| Crystal | Case | Functional | Remark | Result |
|---|---|---|---|---|
| a-In-Zn-O (cation ratio In:Zn = 5:1) | Zn atom (bonded to 4 O; 2.70 Å from the defect) at interstitial H (charge +1; as a hydroxyl; nearest metals In at 2.7 Å, Zn at 2.7 Å, In at 2.8 Å, In at 2.9 Å and In at 3.2 Å) | HSE06 on r2SCAN geometries | such values missed their lab check; a learned potential made the glass; includes a lasting rearrangement of the glass | ⁶⁷Zn quadrupole coupling C_Q (eQV_zz/h) 38.1 MHz |
| a-In-Zn-O (cation ratio In:Zn = 2:1) | Zn atom (bonded to 4 O; 3.58 Å from the defect) at interstitial H (charge -1; as H on metal; nearest metals In at 1.8 Å, In at 2.0 Å, Zn at 2.9 Å, Zn at 3.1 Å and In at 3.4 Å) | LAK on r2SCAN geometries | such values missed their lab check; a learned potential made the glass; usually not the lowest form at this charge | ⁶⁷Zn quadrupole coupling C_Q (eQV_zz/h) 21.0 MHz |
| a-Ga-Zn-O (cation ratio Ga:Zn = 1:2) | Zn atom (bonded to 4 O; 3.33 Å from the defect) at an O vacancy holding one H (charge +1; as H on metal; the missing O was bonded to 4 Zn; nearest metals Zn at 1.7 Å, Zn at 1.9 Å, Zn at 2.1 Å, Zn at 2.4 Å and Zn at 3.4 Å) | LAK on r2SCAN geometries | such values missed their lab check; a learned potential made the glass; the sign means little, as η is near 1 | ⁶⁷Zn quadrupole coupling C_Q (eQV_zz/h) 15.9 MHz |
| a-InGaZnO (In:Ga:Zn = 5:1:6) | Zn atom (bonded to 4 O at 1.97 to 2.02 Å), defect-free, quenched sample 6 | r2SCAN with semicore states | such values missed their lab check; a learned potential made the glass | ⁶⁷Zn quadrupole coupling C_Q (eQV_zz/h) 32.0 MHz |
| amorphous In-Ga-Zn oxide (In:Ga:Zn = 4:1:1) | Zn atom (bonded to 4 O at 1.86 to 2.06 Å), defect-free, quenched sample 7 | r2SCAN with semicore states | such values missed their lab check; a learned potential made the glass | ⁶⁷Zn quadrupole coupling C_Q (eQV_zz/h) -22.6 MHz |
| a-Ga-Zn-O (cation ratio Ga:Zn = 1:1) | Zn atom (bonded to 4 O; 3.64 Å from the defect) at interstitial H (charge -1; as H on metal; nearest metals Ga at 1.5 Å, Zn at 2.1 Å, Ga at 2.7 Å, Zn at 2.9 Å and Ga at 3.1 Å) | HSE06 on r2SCAN geometries | such values missed their lab check; a learned potential made the glass; usually not the lowest form at this charge | ⁶⁷Zn quadrupole coupling C_Q (eQV_zz/h) -21.0 MHz |
| a-Ga-Zn-O (cation ratio Ga:Zn = 2:1) | Zn atom (bonded to 4 O; 3.57 Å from the defect) at an O vacancy holding one H (charge -1; as H on metal; the missing O was bonded to 3 Ga; nearest metals Ga at 1.5 Å, Ga at 1.7 Å, Ga at 2.1 Å, Zn at 3.6 Å and Ga at 3.6 Å) | HSE06 on r2SCAN geometries | such values missed their lab check; a learned potential made the glass; metals trap two of the electrons | ⁶⁷Zn quadrupole coupling C_Q (eQV_zz/h) 17.5 MHz |
| a-In-Zn-O (cation ratio In:Zn = 1:3) | Zn atom (bonded to 4 O at 1.91 to 2.00 Å), defect-free, quenched sample 7 | r2SCAN with semicore states | such values missed their lab check; a learned potential made the glass | ⁶⁷Zn quadrupole coupling C_Q (eQV_zz/h) -16.2 MHz |
| a-In-Zn-O (cation ratio In:Zn = 1:2) | Zn atom (bonded to 4 O; 3.54 Å from the defect) at interstitial H (charge +1; as a hydroxyl; nearest metals Zn at 2.4 Å, Zn at 2.4 Å, Zn at 2.5 Å, Zn at 2.6 Å and In at 2.8 Å) | HSE06 on r2SCAN geometries | such values missed their lab check; a learned potential made the glass | ⁶⁷Zn quadrupole coupling C_Q (eQV_zz/h) 25.4 MHz |
| a-InGaZnO (In:Ga:Zn = 2:1:3) | Zn atom (bonded to 4 O at 1.91 to 2.16 Å), defect-free, quenched sample 5 | r2SCAN with semicore states | such values missed their lab check; a learned potential made the glass | ⁶⁷Zn quadrupole coupling C_Q (eQV_zz/h) 34.8 MHz |
| a-Ga-Zn-O (cation ratio Ga:Zn = 1:5) | Zn atom (bonded to 3 O; to 4 O without the defect; 2.71 Å from the defect) at an O vacancy (charge +2; the missing O was bonded to 1 Ga and 3 Zn; nearest metals Ga at 2.0 Å, Zn at 2.1 Å, Zn at 2.6 Å, Zn at 2.7 Å and Ga at 3.2 Å) | HSE06 on r2SCAN geometries | such values missed their lab check; a learned potential made the glass | ⁶⁷Zn quadrupole coupling C_Q (eQV_zz/h) 46.7 MHz |
| a-InGaZnO (In:Ga:Zn = 1:3:6) | Zn atom (bonded to 3 O; to 4 O without the defect; 1.55 Å from the defect) at an O vacancy with one H 3.6 Å away (charge -1; as H on metal; the missing O was bonded to 4 Zn; the metals nearest to the vacant site are Zn at 1.6 Å, In at 1.6 Å, Zn at 1.9 Å, Zn at 3.3 Å and Zn at 3.5 Å) | DFT-r2SCAN | such values missed their lab check; a learned potential made the glass; metals trap two of the electrons, and in HSE06 such forms are almost never as stable as charge +1 | ⁶⁷Zn quadrupole coupling C_Q (eQV_zz/h) -25.4 MHz; quadrupole asymmetry parameter η 0.74 |
| amorphous In-Zn oxide (In:Zn = 1:5) | Zn atom (bonded to 4 O; 3.82 Å from the defect) at an O vacancy (charge 0; the missing O was bonded to 2 In and 2 Zn; nearest metals In at 1.2 Å, Zn at 2.0 Å, In at 2.5 Å, Zn at 2.7 Å and Zn at 3.6 Å) | HSE06 on r2SCAN geometries | such values missed their lab check; a learned potential made the glass | ⁶⁷Zn quadrupole coupling C_Q (eQV_zz/h) 12.8 MHz |
| a-InGaZnO (In:Ga:Zn = 2:3:1) | Zn atom (bonded to 5 O at 1.88 to 2.50 Å), defect-free, quenched sample 4 | LAK on r2SCAN geometries | such values missed their lab check; a learned potential made the glass | ⁶⁷Zn quadrupole coupling C_Q (eQV_zz/h) -23.5 MHz |
| amorphous In-Ga-Zn oxide (In:Ga:Zn = 1:3:2) | Zn atom (bonded to 4 O; 3.33 Å from the defect) at interstitial H (charge +1; as a hydroxyl; nearest metals Ga at 2.4 Å, Zn at 2.6 Å, In at 3.0 Å, Ga at 3.1 Å and Zn at 3.3 Å) | HSE06 on r2SCAN geometries | such values missed their lab check; a learned potential made the glass | ⁶⁷Zn quadrupole coupling C_Q (eQV_zz/h) 32.6 MHz |
| a-InGaZnO (In:Ga:Zn = 2:1:2) | Zn atom (bonded to 4 O; 3.67 Å from the defect) at an O vacancy (charge +2; the missing O was bonded to 1 In, 1 Ga and 2 Zn; nearest metals Ga at 2.1 Å, Zn at 2.4 Å, In at 2.6 Å, Zn at 2.8 Å and In at 3.1 Å) | HSE06 on r2SCAN geometries | such values missed their lab check; a learned potential made the glass; includes a lasting rearrangement of the glass | ⁶⁷Zn quadrupole coupling C_Q (eQV_zz/h) 24.2 MHz |